Crystal & Space group & Case & Method & Result \\
\hline
orthorhombic lanthanum platinum germanide (LaPtGe$_{2}$) & No. 63 & (001)-oriented surface, slab thickness = 8.8 Å & HISS & workfunction 3.99 eV \\
tetragonal SbSeU & No. 129 & (100)-oriented surface, slab thickness = 4.1 Å & PBEsol+SOC & magnetic moment 0.85 μ_B/atom \\
orthorhombic calcium platinum rhodium germanide (Ca$_{3}$Pt$_{2}$Rh$_{2}$Ge$_{4}$) & No. 71 & neutral rhodium-on-germanium antisite (RhGe) (3-fold site), 33-site supercell & MVS & density of states within about 0.4 eV of the Fermi energy 0.400 states/eV per atom \\
monoclinic manganese chromium aluminum boride (Mn$_{3}$CrAl$_{4}$B$_{4}$) & No. 8 & - & PET-OMat-S (machine-learned potential) & bulk modulus 156 GPa \\